At the PBEsol at r²SCAN's lattice level, a nearest-neighbor Be_Ga–B_Ga pair in wurtzite GaN (charge 0, Cs symmetry) shows a mean distance from B to 3 N neighbours (for the defect's B) of 1.631 Å and a mean distance from Be to 3 N neighbours (for the defect's Be) of 1.715 Å.

According to PBEsol at r²SCAN's lattice, B on Al's site next to Sc on Al's site in wurtzite AlN (P63mc) (charge +1, Cs symmetry) has a mean distance from B to 3 N neighbours (for the defect's B) of 1.513 Å.